Computed values

formula & system & theory & remark & common logarithm of the reaction probability per surface collision from the gas phase at 300 °C, layer blocking not included \\
\hline
surface reaction Ru(acac)2(CO)$_2$* -> Ru(CH$_3$C(O)CHC(CH$_2$)O)(acac)(CO)$_2$* + H* on the (0001) surface of Ru precovered with 5.0 CH$_3$ per nm² & 1.59 nm² cell, acac: acetylacetonate & harmonic transition-state theory on RPBE//rev-vdW-DF2 & any barrier to entering the layer is left out; may be too fast, as any rise to the separated fragments isn't counted & -31.1 \\